Simulation summary

crystal & symmetry & case & functional & remark & result \\
\hline
amorphous Ga-Zn-O with Ga:Zn = 1:5 & - & Zn atom (bonded to 4 O; 3.78 Å from the defect) at interstitial H (charge -1; as H on metal; nearest metals Zn at 1.7 Å, Zn at 1.8 Å, Zn at 2.6 Å, Zn at 3.3 Å and Zn at 3.3 Å) & LAK on r²SCAN geometries & such values missed their lab check; a learned potential made the glass; usually not the lowest form at this charge & quadrupole coupling C_Q of ⁶⁷Zn 22.2 MHz \\
ZnInGaO4 (IGZO) & R3m & Ca on the Zn site (Ca_Zn), ordered structure, neutral defects, concentration 1 × 10²⁰ cm⁻³, directionally averaged & HSE06 (partly with r²SCAN force constants) + T-matrix and Boltzmann transport & the same calculation in r2SCAN missed its lab check; the real, disordered material conducts heat much less well & lattice thermal conductivity at 300 K (free paths limited by boundaries to 20 nm) 5.54 W/(m K); lattice thermal conductivity at 300 K (free paths limited by boundaries to 100 nm) 9.77 W/(m K); lattice thermal conductivity at 300 K (free paths limited by boundaries to 1000 nm) 16.4 W/(m K) \\
diamond cubic Si & Fd-3m & Sc on Si's site, charge 0, spin 1/2, about Cs symmetry, nucleus: Si with 4 Si at 2.32 to 2.36 Å, 2.32 Å from the atom with the most spin & HSE06 & sensitive to the k-mesh; rough, as it's sensitive to the k-mesh; the isotropic part lacks core polarization & isotropic ²⁹Si hyperfine coupling a 7.98 MHz; axial ²⁹Si hyperfine coupling b (A∥ = a + 2b) -2.66 MHz \\
the gas-phase ligand exchange WF6 + SiH2Cl2 → WClF5 + SiH2ClF & - & - & ωB97X-D3(BJ) & - & W-Cl distance (new bond in the first product) 2.26 Å; W-Cl Mayer bond order (new bond in the first product) 1.21; Hirshfeld charge on the W in the first product 0.91 e; Si-F distance (new bond in the second product) 1.59 Å; Si-F Mayer bond order (new bond in the second product) 1.11; Hirshfeld charge on the Si in the second product 0.44 e \\
bond scission in adsorbed C2H4 to give 2 CH2* on Ir(111) & - & - & rev-vdW-DF2 & - & C-C distance in the transition state (breaking bond) 2.07 Å; magnitude of the transition state's imaginary frequency (rigid slab) 438 cm-1; net Bader charge on the adsorbate in the transition state -0.18 e; zero-point correction to the forward barrier -0.09 eV \\
TiSi2 (titanium disilicide) & Fddd & Nb on the Ti site (Nb_Ti) & PBEsol on r²SCAN geometries & not checked against measurements & solution energy (against bulk Nb and bulk Ti) -0.03 eV \\
the gas-phase reaction Ru(EtCp)Me(CO)2 + SiH4 → Ru(EtCp)H(CO)2 + SiH3Me & - & - & PBE0-D3(BJ) & not checked against measurements & reaction enthalpy at 298 K -70.8 kJ/mol; reaction entropy at 298 K and 1 bar 21 J/(mol K) \\
an O vacancy in amorphous In-Ga-Zn oxide (In:Ga:Zn = 3:2:1) & - & mean over sites & HISS & a learned potential made the glass; not checked against measurements; some of its traps are shallow in r2SCAN, and may ionise in a larger cell & transition level below conduction band (+2/0) 0.03 eV; transition level below conduction band (+2/0, after any downhill hop at each charge) -0.17 eV; transition level below conduction band (+2/0, with both charges kept at one site) 0.19 eV \\
NH2/NH3-terminated AlN(0001), with NH2 on 3/4 and NH3 on 1/4 of the topmost Al atoms & - & reaction N-H* + RuCp2 → N-Ru(C5H5)* + CpH (RuCp2 = bis(cyclopentadienyl)ruthenium), slab cell with a surface area of 1.00 nm² & HSE06-D3(BJ)//r²SCAN+rVV10 & r2SCAN+rVV10 missed its lab check on barriers; the polar slab has an unscreened field & activation barrier (from the adsorbed state) 3.82 eV; transition-state energy (relative to the separated reactants) 3.23 eV \\
O diffusion along the Σ3(112)[1-10] symmetric tilt GB in fcc Rh & - & - & RPBE & the same calculation in r2SCAN missed its lab check & segregation energy from its most stable site in bulk Rh (negative if bound) -0.90 eV \\
pristine NiSi(010) in the Pnma setting with b as the smallest lattice parameter & - & F atom (in F5Mo; bonded to Mo; one of 2 alike) of reacted MoF6 (split into F4Mo (on Ni and Si) and 2 × F (on Si)), surface concentration Γ = 0.89 nm⁻² & r²SCAN ΔSCF on r²SCAN+rVV10 geometries & its lab check passed, but had no case like this; the thin slab distorts; the surface is metastable, as it has a lower form; other products may be lower & core-level F 1s binding energy (from the Fermi level, calibrated to one measured line) 683.54 eV \\
rutile TiO2 & P42/mnm & interstitial Al & r²SCAN & - & Bader charge of the Al atom (defect charge +3) 2.59 e \\